We ran r2SCAN meta-GGA on KCo2As2 (I4/mmm) and found that its atomic volume is 19.1 Å^3/atom.